DFT results

formula; space group; system; theory; remark; magnetic moment per atom [μB per atom]; lab value
Li2NiW2O8; P-1, no. 2; -1% biaxial strain in the (010) plane; LDA+U; -; 0.2; -
Ti3VO8; C2/m; +1.5% biaxial strain in the (100) plane, other dimensions held; PW91+U; -; 0.1; -
MgFeCr4O8; Imm2; -1.5% uniaxial strain along [100]; GGA-PBEsol; -; 0.3; -
Fe2CoCu; P2/m; +2.4% biaxial strain in the (001) plane; GGA-PBEsol; -; 1.7; -
VO2; Pmc21, no. 26; -; GGA-PBE; not the ground state; 0.0; -
CoFe2O4; Fd-3m; +1.5% biaxial strain in the (001) plane, other dimensions held; GGA-PBE; -; 0.7; unstrained CoFe2O4 (spinel, Fd-3m): saturation moment per atom 0.529 μB (0 K)
Y2Ni3Si5; Ibam, no. 72; -; GGA-PBE; -; 0.0; -
BaMn2F7; C2/c, no. 15; -; r²SCAN; -; 0.9; -